{"formula": "the reaction CH3* → CH2* + H* on Mo(110) precovered with 7.1 CH3 per nm²", "case": "1.12 nm² cell", "xc": "RPBE//rev-vdW-DF2", "remark": "the layer rearranges into a higher form than its reference, and a lower one may exist", "activation barrier for the back reaction starting from separately adsorbed products [eV]": 0.89}